Within PET-OMat-S (machine-learned potential), La2Rh3Al (space group #166) (remark: without LO-TO splitting) is found to have an ω_max(Γ) of 318 cm-1.
BaAg2TiF8 (space group P2/m) was studied in r2SCAN, where its ΔE_f equals -2.96 eV/atom.
Within PET-OMAD-S (machine-learned potential), WSe3 (space group Pm-3m) (+2.4% biaxial strain in the (001) plane, other dimensions held) is found to have an elastic strain energy of 21.00 meV per atom and an avg. in-plane stress (+ = tension) of 4.455 GPa.
Within rev-vdW-DF2, Na2Ag3Br5 (space group #12) (remark: doubtful: it includes the strain energy of another functional's geometry) is found to have a ΔE_f of -1.07 eV/atom.
ilmenite cadmium metastannate (space group #148) (+2.4% biaxial (10-10) strain at constant perpendicular cell length) was studied in r2SCAN, where its ⟨d_NN⟩ equals 2.112 Å, its distance from cadmium to the closest atom in its first coordination shell equals 2.258 Å and its maximum first-shell Cd–neighbour separation r_max equals 2.548 Å.
Within HSE06, TaNbAsP (space group #25) (under biaxial strain of -3% in the (001) plane) is found to have a calculated energy band gap of 0.00 eV.
Ti3GaC (space group Cmcm) (-2.4% uniaxial strain along [001], other dimensions held) was studied in HSE06, where its calculated energy band gap equals 0.00 eV.
Within r2SCAN, GeSi2 (space group I41/amd) (-1% uniaxial strain along [100]) is found to have a calculated energy band gap of 0.62 eV.
Within r2SCAN, Ga2AlBSb4 (space group #156) is found to have an average volume per atom of 26.3 Å^3/atom.
In3Al2P4Bi (space group #160) was studied in PBEsol, where its ΔE_f equals -0.17 eV/atom.
La2CoGa (space group #160) was studied in HSE06, where its Fermi-surface average of v_F equals 2.237 10⁵ m/s.
ScO2 (space group C2/m) (+3% uniaxial strain along [100], other dimensions held) was studied in HSE06, where its calculated energy band gap equals 5.17 eV.
Within PBEsol+DMFT, Ta2VN3 (space group #8) is found to have a calculated energy band gap of 0.00 eV.
Within PBEsol, ScBi2SbS6 (space group #1) is found to have a lowest optical-branch frequency at the BZ center (negative for an imaginary mode) of 36.53 cm-1, a one-third of the trace of the high-frequency dielectric tensor of 11.30 and a long-wavelength index of refraction (isotropic average) of 3.361.
MgPt6Zn (space group #225) was studied in HSE06, where its lowest optical-branch frequency at the BZ center (negative for an imaginary mode) equals 71.21 cm-1.
WRe3S6Te2 (space group #156) was studied in MS0, where its mean density of states in a window of roughly ±0.4 eV centred on E_F equals 0.544 states/eV per atom, its spin polarization near the Fermi level equals 10.13 % and its max. atomic spin moment m_s equals 0.386 μ_B.
Within GW (G0W0 from HSE06), AlVO4 (aluminum vanadate) (space group #216) is found to have a calculated minimum direct band gap of 7.318 eV.
Within HSE06, Ru3Pt2Ni (space group #123) (under biaxial strain of -0.75% in the (100) plane) is found to have a lowest optical-branch frequency at the BZ center (negative for an imaginary mode) of 94.08 cm-1.
CdSn (space group #221) (in the InSn lattice) was studied in LDA, where its calculated energy band gap equals 0.00 eV.
HfPt2Au (space group I4/mmm) was studied in PET-MAD-S 1.6 (machine-learned potential), where its lowest optical-branch frequency at the BZ center (negative for an imaginary mode) equals 108.5 cm-1.
CaTiN2 (space group #122) (in the CaSnN2 lattice) was studied in HSE06, where its calculated energy band gap equals 3.40 eV.
BaCu2Sn2 (space group #12) was studied in PET-MAD-S 1.6 (machine-learned potential) (remark: without LO-TO splitting), where its ω_max(Γ) equals 211 cm-1.
LaYGeMoO8 (space group #82) was studied in PBEsol (remark: doubtful: the cell and its end members may not have kept one structure), where its ΔH_mix relative to La2GeMoO8 (I-4) and Y2GeMoO8 (I-4) equals 11.88 meV per atom.
Within GFN1-xTB (tight binding), Si5C3Ge2 (space group #119) (remark: without LO-TO splitting) is found to have an ω_max(Γ) of 590 cm-1.